DFT results

When the initial uptake of pentakis(dimethylamido)tantalum after the inhibitor aniline (100 Pa; a layer with a one-molecule gap in each cell wherever it stays) on W(110) (bare) versus SiOCH, represented by methylated amorphous SiO₂ with 2.8 Si–CH₃ and 1.4 OH per nm² (at 10 Pa precursor) is calculated with transition-state theory on r2SCAN+rVV10 (no better than guessing on published processes) (remark: this method missed its lab check on sticking probabilities; first steps on ideal surfaces, not a film's selectivity; one patch of a glass that a learned potential made; the limits are for a further step that takes 1 s or no time; the slab may have a lower form; this approach missed its lab check on selectivity; uptake on SiOCH is rough; uptake on W(110) is rough), the lower limit of log10 of the uptake rate on W(110) over that on SiOCH (150 °C) is -7.1, the lower limit of log10 of the uptake rate on W(110) over that on SiOCH (250 °C) is -9.9, the lower limit of log10 of the uptake rate on W(110) over that on SiOCH (350 °C) is -11.8, the upper limit of log10 of the uptake rate on W(110) over that on SiOCH (150 °C) is -5.6, the upper limit of log10 of the uptake rate on W(110) over that on SiOCH (250 °C) is -6.5 and the upper limit of log10 of the uptake rate on W(110) over that on SiOCH (350 °C) is -7.0.